First-principles data

With r²SCAN, we obtain for NaTl-type LiCd (Fd-3m) a near-Fermi-level density of states (DOS, window half-width ≈ 0.2 eV) of 0.307 states/eV per atom and an average Fermi velocity of 11.03 10⁵ m/s.

As measured, NbC (Fm-3m) at ambient pressure has a Young's modulus of 580 GPa. As measured, NbC (cubic, Fm-3m) at ambient pressure has a shear modulus of 200 GPa (293 K). As measured, NbC (rock salt, Fm-3m) at ambient pressure has a C11 of 620 GPa (single crystal) and a C12 of 200 GPa (single crystal). Calculations on rock-salt NbC (at 6 GPa) with LDA yield a near-Fermi-level density of states (DOS, window half-width ≈ 0.2 eV) of 0.348 states/eV per atom, an average Fermi velocity of 8.385 10⁵ m/s, a shear modulus (VRH average) of 239.6 GPa, a polycrystalline Young's modulus (Hill) of 588.0 GPa, a C11 of 808.6 GPa and a C12 of 134.7 GPa.

With PBEsol, we obtain for cubic ZrC (Fm-3m) (on the lattice of TiC) a near-Fermi-level density of states (DOS, window half-width ≈ 0.2 eV) of 0.125 states/eV per atom, an unscreened plasma energy averaged over polarisation directions of 3.936 eV and a directionally averaged resistivity–mean free path product of 22.89 10⁻¹⁶ Ω m².

Calculations on tetragonal WTa3 (P4/mmm) (on the lattice of WMo3) with r²SCAN yield a near-Fermi-level density of states (DOS, window half-width ≈ 0.2 eV) of 0.886 states/eV per atom, an average Fermi velocity of 6.632 10⁵ m/s, an unscreened plasma energy averaged over polarisation directions of 9.133 eV, a bare in-plane plasma frequency ωp,ab of 9.197 eV, a c-axis Drude plasma frequency of 9.003 eV and a directionally averaged resistivity–mean free path product of 4.677 10⁻¹⁶ Ω m².

Calculations on cubic ZrW3N4 (Pm-3m) with PBEsol (remark: doubtful) yield a near-Fermi-level density of states (DOS, window half-width ≈ 0.2 eV) of 0.549 states/eV per atom.

With MS2, we obtain for CsCl-type BeNi a near-Fermi-level density of states (DOS, window half-width ≈ 0.2 eV) of 0.438 states/eV per atom and an average Fermi velocity of 4.455 10⁵ m/s.

Calculations on hexagonal HfMoN2 (P-6m2) (on the lattice of HfNbN2) with PBEsol yield a near-Fermi-level density of states (DOS, window half-width ≈ 0.2 eV) of 0.637 states/eV per atom, an average Fermi velocity of 2.952 10⁵ m/s, an unscreened plasma energy averaged over polarisation directions of 4.081 eV, a bare in-plane plasma frequency ωp,ab of 4.242 eV, a c-axis Drude plasma frequency of 3.737 eV and a directionally averaged resistivity–mean free path product of 9.350 10⁻¹⁶ Ω m².

Calculations on B2 CoAl (Pm-3m) (+1.6% biaxial strain in the (001) plane) with r²SCAN yield a near-Fermi-level density of states (DOS, window half-width ≈ 0.2 eV) of 0.396 states/eV per atom, an average Fermi velocity of 3.063 10⁵ m/s, an unscreened plasma energy averaged over polarisation directions of 3.799 eV, a bare in-plane plasma frequency ωp,ab of 3.856 eV, a c-axis Drude plasma frequency of 3.682 eV and a directionally averaged resistivity–mean free path product of 19.10 10⁻¹⁶ Ω m².

With PW91, we obtain for rock-salt ScAs (Fm-3m) (at 2 GPa) a near-Fermi-level density of states (DOS, window half-width ≈ 0.2 eV) of 0.130 states/eV per atom.

With LDA, we obtain for cubic Ta3Au (Pm-3n) (on the lattice of Zr3Au) a near-Fermi-level density of states (DOS, window half-width ≈ 0.2 eV) of 1.556 states/eV per atom.

With TPSS, we obtain for half-Heusler MgAuSn a near-Fermi-level density of states (DOS, window half-width ≈ 0.2 eV) of 0.342 states/eV per atom and an average Fermi velocity of 10.10 10⁵ m/s.

Calculations on hexagonal LaAg3B2 (P6/mmm) (on the lattice of LaRh3B2) with PBEsol yield a near-Fermi-level density of states (DOS, window half-width ≈ 0.2 eV) of 0.469 states/eV per atom, an unscreened plasma energy averaged over polarisation directions of 5.663 eV, a bare in-plane plasma frequency ωp,ab of 5.487 eV, a c-axis Drude plasma frequency of 5.999 eV, a directionally averaged resistivity–mean free path product of 9.451 10⁻¹⁶ Ω m² and a basal-plane ρλ of 10.47 10⁻¹⁶ Ω m².

Calculations on rhombohedral InBP2 (R3m) with PBEsol yield a near-Fermi-level density of states (DOS, window half-width ≈ 0.2 eV) of 0.100 states/eV per atom, a shear modulus (VRH average) of 42.68 GPa, a polycrystalline Young's modulus (Hill) of 109.9 GPa, a C11 of 119.8 GPa, a C12 of 48.24 GPa and a C13 of 60.48 GPa.

With r²SCAN, we obtain for AlB2-type TiB2 (P6/mmm) a near-Fermi-level density of states (DOS, window half-width ≈ 0.2 eV) of 0.126 states/eV per atom, an unscreened plasma energy averaged over polarisation directions of 3.793 eV, a bare in-plane plasma frequency ωp,ab of 3.901 eV, a c-axis Drude plasma frequency of 3.569 eV, a directionally averaged resistivity–mean free path product of 21.77 10⁻¹⁶ Ω m² and a basal-plane ρλ of 19.99 10⁻¹⁶ Ω m².

Calculations on tetragonal CuAl2 (P4/mmm) (on the lattice of IrAl2) with WC yield a near-Fermi-level density of states (DOS, window half-width ≈ 0.2 eV) of 0.343 states/eV per atom and an average Fermi velocity of 9.787 10⁵ m/s.

With PBEsol, we obtain for cubic Lu3InP (Pm-3m) a near-Fermi-level density of states (DOS, window half-width ≈ 0.2 eV) of 0.363 states/eV per atom, a shear modulus (VRH average) of 45.93 GPa, a polycrystalline Young's modulus (Hill) of 113.7 GPa, a C11 of 194.3 GPa, a C12 of 11.05 GPa and a C44 of 27.79 GPa.

Calculations on CsCl-type MgSc with PBEsol yield a near-Fermi-level density of states (DOS, window half-width ≈ 0.2 eV) of 1.236 states/eV per atom, an average Fermi velocity of 3.171 10⁵ m/s, an unscreened plasma energy averaged over polarisation directions of 4.294 eV and a directionally averaged resistivity–mean free path product of 9.898 10⁻¹⁶ Ω m².

Calculations on Ti2InC MAX phase with LDA yield a near-Fermi-level density of states (DOS, window half-width ≈ 0.2 eV) of 0.311 states/eV per atom.

With PBEsol, we obtain for Nb3Ag (Cmmm) (on the lattice of Mo3Ag) a near-Fermi-level density of states (DOS, window half-width ≈ 0.2 eV) of 0.662 states/eV per atom, an average Fermi velocity of 4.889 10⁵ m/s, an unscreened plasma energy averaged over polarisation directions of 6.327 eV and a directionally averaged resistivity–mean free path product of 8.432 10⁻¹⁶ Ω m².

With LDA, we obtain for hexagonal SiC (P-6m2) a near-Fermi-level density of states (DOS, window half-width ≈ 0.2 eV) of 0.285 states/eV per atom and an average Fermi velocity of 10.72 10⁵ m/s.

Calculations on cubic LaAl2 (Fd-3m) (on the lattice of CaAl2) with PBEsol yield a near-Fermi-level density of states (DOS, window half-width ≈ 0.2 eV) of 0.622 states/eV per atom.

With PBEsol, we obtain for trigonal TaNb2CN2 (P3m1) a near-Fermi-level density of states (DOS, window half-width ≈ 0.2 eV) of 0.397 states/eV per atom, a shear modulus (VRH average) of 208.1 GPa, a polycrystalline Young's modulus (Hill) of 514.9 GPa, a C11 of 587.2 GPa, a C12 of 207.2 GPa and a C13 of 134.6 GPa.

Calculations on V3MoAl2N2 (P3m1) with PBEsol yield a near-Fermi-level density of states (DOS, window half-width ≈ 0.2 eV) of 0.705 states/eV per atom.

With PBE, we obtain for α-Sn (Fd-3m) (+0.75% biaxial strain in the (110) plane) a near-Fermi-level density of states (DOS, window half-width ≈ 0.2 eV) of 0.071 states/eV per atom.